Calculated properties

With r2SCAN+rVV10, we obtain for Fm-3m CaS(100) on P21/c La2Si2O7(001) an interface separation energy of 0.81 J/m2, a shortest interfacial contact distance of 2.24 Å and an interface dipole barrier of -0.02 eV.
Calculations on ZrMo2O8(20-1) [C2/c] covered by Ba3SnO(111) [Pm-3m] with r2SCAN+rVV10 (remark: this method failed a lab check: work of separation) yield an interface separation energy of 2.31 J/m2.
Calculations on CdTe(110) [F-43m]/ZnAl2O4(110) [Fd-3m] with r2SCAN+rVV10 with HSE06 band edges yield a valence band step from ZnAl2O4 to CdTe of 2.52 eV and a conduction band step from ZnAl2O4 to CdTe of -2.23 eV.
Calculations on AgI(110) [F-43m]/AgInTe2(110) [I-42d] with r2SCAN+rVV10 with dielectric-dependent hybrid r2SCAN band edges (remark: not checked against measurements) yield a valence band step from AgInTe2 to AgI of -0.97 eV and a conduction band step from AgInTe2 to AgI of 1.07 eV.
Calculations on SrTiO3/Pb0.5Sr0.5TiO3, pseudomorphic on KTaO3(001) with a dielectric-dependent hybrid with spin–orbit coupling (remark: this method failed a lab check: barrier for electrons) yield a conduction band step from SrTiO3 to Pb0.5Sr0.5TiO3 of -0.085 eV.
With r2SCAN+rVV10, we obtain for Pnnm Pd2B(110) on P-421m BaSe3(100) a shortest interfacial contact distance of 1.98 Å and an interface dipole barrier of -0.35 eV.
Calculations on Pd(001)/rutile-structured SnO2(101) with r2SCAN+rVV10 (remark: this method failed a lab check: a work of adhesion's change between two substrates) yield a work of interfacial separation per unit area of 1.92 J/m2, an adhesion energy W_ad (capped at twice the metal's surface energy) of 1.92 J/m2 and a contact angle θ of 95 °.
Calculations on Ag(001)/Sn-terminated orthorhombic perovskite-structured CaSnO3(010) with r2SCAN+rVV10 (remark: this method failed a lab check: a work of adhesion's change between two substrates) yield a work of interfacial separation per unit area of 1.22 J/m2, an adhesion energy W_ad (capped at twice the metal's surface energy) of 1.22 J/m2 and a contact angle θ of 93 °.
Calculations on Al0.8125Ga0.1875As0.625P0.375/Ge on Ge(110) with HSE06 with spin–orbit coupling yield a valence band step from Ge to Al0.8125Ga0.1875As0.625P0.375 of -1.256 eV, a calculated energy gap of Al0.8125Ga0.1875As0.625P0.375 of 1.989 eV and a calculated energy gap of Ge of 0.716 eV.
With r2SCAN+rVV10 with HSE06 band edges, we obtain for TmIn3(110) [Pm-3m]/Sr2B2O5(001) [P2_1/c] (remark: this method failed a lab check: a barrier's change between two metals on one substrate; 4f levels left out) a Schottky barrier height for electrons of 0.80 eV and a Schottky barrier height for holes of 5.36 eV.
With r2SCAN+rVV10, we obtain for P63/mmc AuSn(10-11) on R-3m KPrTe2(10-14) (remark: this method failed a lab check: work of separation) an interface separation energy of 0.75 J/m2.
Calculations on a film of Ni3Ga on a-HfO2 with r2SCAN with HSE06 band edges (remark: a learned potential made the glass; doubtful) yield a Schottky barrier height for holes of 3.706 eV.
Calculations on Ru(0001)/rock salt-structured SrO(110) with r2SCAN+rVV10 with HSE06 band edges yield a Schottky barrier height for electrons of 1.82 eV.
With r2SCAN+rVV10, we obtain for YAlO3(001) [Pnma] covered by Nb(110) [Im-3m] (remark: this method failed a lab check: work of separation) an interface separation energy of 2.08 J/m2.
Calculations on amorphous Ta0.9Sr0.1O2.35 on Si with DFT-r2SCAN (remark: a learned potential made the glass; this method failed its lab check) yield a volumetric mass density of the gate dielectric of 6.821 g/cm³ and an optical permittivity of the dielectric of 3.843.
With r2SCAN+rVV10 with HSE06 band edges, we obtain for P63mc ZnO(10-10) on I4/mmm OsAl2(001) a valence band step from OsAl2 to ZnO of -2.03 eV and a conduction band step from OsAl2 to ZnO of -0.54 eV.
Calculations on the CaMg2/β-Ga2O3(100) interface with DFT-r2SCAN yield a specific interface energy γ_i of -3.73 J/m2.
With DFT-r2SCAN, we obtain for a film of largely disordered AlY on a-ZrO2, interfacial oxygen 2 nm⁻² (remark: a learned potential made the glass) a work function of the separated electrode of 3.139 eV and a work of separation W_sep without relaxation of 3.897 J/m2.
With dielectric-dependent PBE0, we obtain for the a-Hf0.7Si0.3O2/single-layer MoTe2 insulator-semiconductor interface (remark: a learned potential made the glass; this method failed its lab check) a calculated dielectric film band gap (E_g) of 6.900 eV.
With DFT-r2SCAN, we obtain for Ti3Rh5 on ZnS(001) a specific interface energy γ_i of 1.04 J/m2.
Calculations on Sc(0001) on LaScO3(001) (orthorhombic perovskite structure) with r2SCAN+rVV10 with HSE06 band edges yield a Schottky barrier height for electrons of 1.12 eV.
With r2SCAN+rVV10 with HSE06 band edges, we obtain for Mo(110) [Im-3m]/BaMoO4(001) [I4_1/a] (remark: this method failed a lab check: a barrier's change between two metals on one substrate) a Schottky barrier height for electrons of 1.00 eV and a Schottky barrier height for holes of 4.53 eV.
Calculations on LiRhO2(0001) [R-3m] covered by WB(001) [I4_1/amd] with r2SCAN+rVV10 (remark: this method failed a lab check: work of separation) yield an interface separation energy of 0.75 J/m2.
Calculations on AlP(110) [F-43m]/CaNb2O6(010) [Pbcn] with r2SCAN+rVV10 with HSE06 band edges yield a valence band step from CaNb2O6 to AlP of 3.68 eV and a conduction band step from CaNb2O6 to AlP of 0.66 eV.